First-principles data

With RPBE//rev-vdW-DF2, we obtain for the reaction Ta(NH3)F2* → Ta(NH3)F* + F* on N-terminated ε-TaN(10-11) a forward barrier Ea,fwd, referenced to the adsorbed reactant of 0.84 eV. With DFT (r2SCAN), we obtain for a N–Sn defect pair (NO–SnIn) in InGaZnO4 (P2/m) (Ga/Zn row ordering, q = 0, O site coordinated by 1 Ga (1.94 Å) and 3 In (2.21–2.23 Å), In site coordinated by 6 O (2.17–2.23 Å)) an average net Bader charge of 2 oxygen atoms at a distance of 2.3 Å from the defect centre of -1.29 e, an average net Bader charge of 2 oxygen atoms at a distance of 2.5 Å from the defect centre of -1.29 e, an average net Bader charge of 2 indium atoms at a distance of 2.6 Å from the defect centre of 1.88 e, a Ga Bader charge (one atom, 2.6 Å from the defect center) of 1.86 e, an O Bader charge (one atom, 3.0 Å from the defect center) of -1.30 e and an O Bader charge (one atom, 3.2 Å from the defect center) of -1.30 e. With LAK on r2SCAN geometries, we obtain for an In atom (bonded to 5 O; 2.50 Å from the defect) at an O vacancy holding two H (charge +2; as one H on metal and a hydroxyl; the missing O was bonded to 1 In and 3 Zn; nearest metals Zn at 1.9 Å, Zn at 1.9 Å, In at 2.4 Å, Zn at 2.5 Å and Zn at 3.0 Å) in a-InZnO (In:Zn = 1:3) (remark: such values missed their lab check, which had only other elements; a learned potential made the glass) a ¹¹⁵In NMR quadrupolar coupling parameter C_Q of 259 MHz. With PBEsol on r2SCAN geometries, we obtain for the Ag interstitial (Ag_i) in TiB2 (P6/mmm) (remark: not checked against measurements; may not be converged with the cell's size; it pushes an atom of B off its site) a dissolution energy of Ag, referenced to bulk Ag of 11.63 eV.